With MS-B86bl, we obtain for Zn substituting for Nb (site 1 of 3) in 4H-NbSe2 in P-6m2 (25% Zn) a density of states within about 0.4 eV of the Fermi energy of 0.617 states/eV per atom.
With optB88-vdW, we obtain for neutral antisite germanium on the aluminum sublattice (GeAl) in YAlGe in I4/mmm (30 atoms/cell) a density of states within about 0.4 eV of the Fermi energy of 0.423 states/eV per atom.